First-principles data

## MgAgSe2O6 in #12
HSE12 results
calculated bandgap: 0.00 eV

## Na3HCl2 in #164
DSH results
calculated bandgap: 7.11 eV

## Hf2CSi in #194
HSE06 results
calculated bandgap: 0.00 eV

## AgCuZnSiTe2Se2 in #1
HISS results
calculated bandgap: 2.15 eV

## Cd4SnSe5 in #139
HSE06 results
calculated bandgap: 0.00 eV

## SrCuTeF in #129
AM05 results
calculated bandgap: 1.72 eV

## Sr2ZnGe3 in #8
PBEsol results
calculated bandgap: 0.00 eV

## Li2BiSbSe4 in #10
evGW0@PBEsol results
calculated bandgap: 1.29 eV

## Mg2HfTiAg8 in #71
HSE06 results
calculated bandgap: 0.00 eV

## zinc(II) sulfide in #160
HSE06 results
calculated bandgap: 3.32 eV
observed: ZnS (cubic, F-43m): band gap = 3.8 eV (single crystal)

## TeCl3 in Cm, at 2 GPa
r²SCAN+rVV10 results
calculated bandgap: 2.95 eV

## NOCl in P21/c, at 6 GPa
vdW-DF3-opt1 results
calculated bandgap: 1.44 eV